Calculated properties

We ran PET-OMAD-S (machine-learned potential) on Ta3V (space group Fm-3m, No. 225) and found that its formation energy is 0.04 eV atom⁻¹.

When perovskite-type LuRh3B (constrained to the ScRh3B lattice) is calculated with DFT-PBEsol, the mean nearest-neighbour (NN) spacing is 2.204 Å and the average Lu-site bond length (12 nearest neighbors) is 2.878 Å.

We ran PET-OMAD-S (machine-learned potential) on FeSi-type PtAl and found that its longitudinal wave velocity of the polycrystalline aggregate is 4.662 km/s, its shear sound speed (polycrystalline) is 2.357 km/s and its Debye temperature from elastic constants is 323.3 K.

When unstrained RuO2 (P42/mnm) is measured, the plasma energy is 5.22 eV (Drude term of Drude-Lorentz fit, bulk). We ran DFT-PBEsol on rutile-type RuO2 (-0.5% axial strain in the [110] direction) and found that its electronic density of states near the Fermi level (within about 0.2 eV) is 0.557 states/eV per atom, its orientationally averaged unscreened plasma frequency is 3.661 eV, its product of resistivity and electron mean free path, averaged over directions is 11.65 10⁻¹⁶ Ω m², its elastic strain energy is 0.368 meV atom⁻¹ and its uniaxial stress (+ tensile, − compressive) is -2.281 GPa.